Simulation summary

Crystal & Space group & Functional & Remark & Highest zone-center phonon frequency [cm-1] \\
\hline
CMoW & P3̄m1, no. 164 & MACE-MPA-0 (machine-learned potential) & without LO-TO splitting & 457 \\
AgAlGa₃ & P6₃mc, no. 186 & PET-MAD-S 1.6 (machine-learned potential) & without LO-TO splitting & 252 \\
C₂NY₆ & C2/m, no. 12 & GGA-PBEsol & without LO-TO splitting & 474 \\
InSn₃ & I4/mmm, no. 139 & PET-MAD-S 1.6 (machine-learned potential) & doubtful: it relaxed to a cell whose proportions differ from the given one's by over 8%; without LO-TO splitting & 106 \\
Cu2AlBSe4 & I-4 & PET-MAD-S 1.6 (machine-learned potential) & without LO-TO splitting & 526 \\
In4GaP4Sb & Imm2 & r²SCAN & without LO-TO splitting & 333 \\
GeHfO₃ & R3m, no. 160 & SevenNet-0 (machine-learned potential) & without LO-TO splitting & 593 \\
Br₆Ga₂Ra & R3, no. 146 & rVV10 & without LO-TO splitting & 284 \\
AlIn₆Mg₅ & Immm, no. 71 & PET-OMAD-S (machine-learned potential) & without LO-TO splitting & 201 \\
As₄BeGe₂Zn & I4̄, no. 82 & PET-MAD-S 1.6+D3(BJ) (machine-learned potential) & without LO-TO splitting & 522 \\
Rh4NiSi2 & R-3m & PET-OMat-S (machine-learned potential) & without LO-TO splitting & 316 \\
Ga₄LaNiRh₂ & R3̄m, no. 166 & PET-OMat-S (machine-learned potential) & without LO-TO splitting & 210 \\
Co₂Ni₃Pt & R3̄m, no. 166 & GGA-PBEsol & without LO-TO splitting & 290 \\
As₂Cu₂Y & P3̄m1, no. 164 & PET-OMat-S (machine-learned potential) & without LO-TO splitting & 213 \\
Y7Pd2Se2 & Imm2 & MACE-MPA-0 (machine-learned potential) & without LO-TO splitting & 154 \\
Zr8Cu & I4/mmm & GGA-PBEsol & without LO-TO splitting & 192 \\
F₆Pb₂Sr & Immm, no. 71 & GGA-PBEsol & without LO-TO splitting & 320 \\
CuIn₄Pd₂ & R3̄m, no. 166 & SevenNet-l3i5 (machine-learned potential) & without LO-TO splitting & 206 \\
Hg₃Se₂Te & Cc, no. 9 & GGA-PBEsol & without LO-TO splitting & 172 \\
GdPd₂Si & Pnma, no. 62 & GGA-PBEsol & without LO-TO splitting & 341 \\
Al₃As₂P & Imm2, no. 44 & MACE-MPA-0+D3(BJ) (machine-learned potential) & without LO-TO splitting & 406 \\
Mo₃NbTi₂ & Amm2, no. 38 & PET-OMat-S (machine-learned potential) & without LO-TO splitting & 267 \\
Cd₄HgS₄Te & Cm, no. 8 & PET-MAD-S 1.6 (machine-learned potential) & without LO-TO splitting & 289 \\
HfMoSi₄ & P4/mmm, no. 123 & PET-MAD-S 1.6 (machine-learned potential) & without LO-TO splitting & 392 \\